Calculated properties

K3Cu8S6 [C2/m] was studied in r2SCAN, where its nearest neighbours (Cu–S) equals 2.20 Å and its nearest neighbours (K–S) equals 3.20 Å. TcO2F3 [No. 2] was studied in r2SCAN+rVV10, where its nearest neighbours (Tc–O) equals 1.65 Å and its nearest neighbours (Tc–F) equals 1.83 Å. La2ScGe2 [No. 127] was studied in r2SCAN, where its nearest neighbours (Ge–Ge) equals 2.67 Å, its nearest neighbours (Sc–Ge) equals 3.00 Å and its nearest neighbours (La–Ge) equals 3.13 Å. Li7SbAs4 [No. 15] was studied in r2SCAN, where its nearest neighbours (Sb–As) equals 2.59 Å and its nearest neighbours (Li–As) equals 2.61 Å. Within r2SCAN, Ca2Rh3CuGe4 [No. 115] is found to have a nearest neighbours (Rh–Ge) of 2.45 Å, a nearest neighbours (Cu–Ge) of 2.46 Å and a nearest neighbours (Ca–Rh) of 3.22 Å. PdH2S4O14 [P21/c] was studied in r2SCAN+rVV10, where its nearest neighbours (H–O) equals 1.01 Å, its nearest neighbours (S–O) equals 1.42 Å and its nearest neighbours (Pd–O) equals 2.20 Å. La6Mg23N [Fm-3m] was studied in r2SCAN, where its nearest neighbours (La–N) equals 2.63 Å and its nearest neighbours (Mg–Mg) equals 2.96 Å. Within r2SCAN+rVV10, K2SrThS4 [No. 10] is found to have a nearest neighbours (Th–S) of 2.76 Å, a nearest neighbours (Sr–S) of 2.97 Å and a nearest neighbours (K–S) of 3.14 Å. Ni9GaSi2 [No. 123] was studied in r2SCAN, where its nearest neighbours (Ni–Si) equals 2.42 Å, its nearest neighbours (Ni–Ni) equals 2.44 Å and its nearest neighbours (Ni–Ga) equals 2.47 Å. Within r2SCAN, V2O2(CN2) [No. 164] is found to have a nearest neighbours (C–N) of 1.22 Å and a nearest neighbours (V–O) of 1.97 Å. Within r2SCAN+U, CsFeBP3O11 [No. 62] is found to have a nearest neighbours (B–O) of 1.45 Å, a nearest neighbours (P–O) of 1.49 Å, a nearest neighbours (Fe–O) of 1.97 Å and a nearest neighbours (Cs–O) of 3.18 Å. Ba3Pu4O12 [No. 204] was studied in r2SCAN, where its nearest neighbours (Pu–O) equals 2.18 Å and its nearest neighbours (Ba–O) equals 2.85 Å. Within r2SCAN+rVV10, Fr3Ca2I2Cl5 [No. 139] is found to have a nearest neighbours (Ca–Cl) of 2.70 Å, a nearest neighbours (Ca–I) of 3.12 Å and a nearest neighbours (Fr–Cl) of 3.72 Å. KPr2TaO6 [No. 12] was studied in r2SCAN, where its nearest neighbours (Ta–O) equals 1.84 Å, its nearest neighbours (Pr–O) equals 2.35 Å and its nearest neighbours (K–O) equals 2.61 Å. Within r2SCAN, KCoCrSe3 [P21/m] is found to have a nearest neighbours (Co–Se) of 2.35 Å, a nearest neighbours (Cr–Se) of 2.51 Å and a nearest neighbours (K–Se) of 3.29 Å. Within r2SCAN, Mg2Rh3Sb2 [No. 160] is found to have a nearest neighbours (Mg–Rh) of 2.63 Å and a nearest neighbours (Rh–Sb) of 2.65 Å.